DFT results

Co₄Ge₃Sb₆Te₃ (R3̄, No. 148); r2SCAN; volume 22.1 Å³ per atom